Ag2ZnSiS4 (Pmn21, no. 31) was studied in HSE06, where its ΔHf equals -0.61 eV per atom.

Within r²SCAN, BaMgIn3Ga (P3m1, no. 156) is found to have a ΔHf of -0.35 eV per atom.

Within PBEsol, Mg4Hf3ZrCu3AgIn4 (R3m) is found to have a ΔHf of -0.08 eV per atom.

Within BEEF-vdW, SrLaAgSTe2 (Cmcm, no. 63) (remark: doubtful: it includes the strain energy of another functional's geometry) is found to have a ΔHf of -1.43 eV per atom.

Within BEEF-vdW, a freestanding sheet of W2S3Te (C2/m, no. 12) (1 monolayer) (remark: doubtful: it includes the strain energy of another functional's geometry) is found to have a ΔHf of -0.56 eV per atom.

Na2AuSn3 (P63/mmc, no. 194) was studied in SG4, where its ΔHf equals -0.28 eV per atom.

CsCaSbBr6 (P312, no. 149) was studied in PBEsol, where its ΔHf equals -1.52 eV per atom.

Within PBEsol, RbLiH2Br2Cl2 (C2) is found to have a ΔHf of -1.19 eV per atom.